{"compound": "amorphous InGaZnO4 quenched at 3 K/ps", "system": "O atom (bonded to 1 In, 1 Ga and 1 Zn; 3.63 Å from the defect) at an O vacancy holding one H (charge +1; as H on metal; the missing O was bonded to 1 In, 1 Ga and 1 Zn; nearest metals In at 1.7 Å, Ga at 2.1 Å, Zn at 2.2 Å, Zn at 2.8 Å and Ga at 3.0 Å)", "method": "r2SCAN", "remark": "not checked against measurements; a learned potential made the glass; without the cell's charged background, about 0.2 eV higher per unit of positive charge; with the core hole its sign may differ", "O 1s binding energy shift in the initial-state approximation, relative to the O mean in the pristine film [eV]": 0.09, "ΔEB(O 1s, initial state) with respect to the same site in the defect-free cell [eV]": -0.18}